DFT results

4H-CSi (P6₃mc), point defect Ga(Si), 4H polytype, charge 0, spin 1/2, on the hexagonal site of Si, about C1 symmetry, nucleus: C with 4 Si at 1.89 to 1.90 Å, 6.05 Å from the atom with the most spin / DFT-HSE06 / ¹³C hyperfine tensor eigenvalue with the smallest absolute value: -1.57 MHz / A(¹³C) principal value (second largest in magnitude): -1.65 MHz / largest-magnitude principal value of the ¹³C hyperfine tensor: 21.0 MHz / core spin-polarisation contribution to the ¹³C Fermi contact term: -8.67 MHz